First-principles data

Formula; Space group; Theory; Result
Hf4Ru3Zn; No. 47; r²SCAN; E_f -0.69 eV/atom
LiBaGaAs2; No. 12; r²SCAN; "hull distance 0.0 meV/atom; cohesive energy per atom 3.39 eV/atom; D_calc 5.00 g/cm^3"
Cs2PbZnBr6; No. 225; r2SCAN+rVV10; "Bader volume averaged over Cs sites 40.0 Å^3; Bader volume averaged over Pb sites 23.6 Å^3; Bader volume averaged over Zn sites 11.4 Å^3; Bader volume averaged over Br sites 37.8 Å^3"
Sr6CrRu2O12; No. 12; r2SCAN+U; "average Bader charge of Sr 1.59 e; average Bader charge of Cr 1.90 e; average Bader charge of Ru 1.94 e; average Bader charge of O -1.28 e"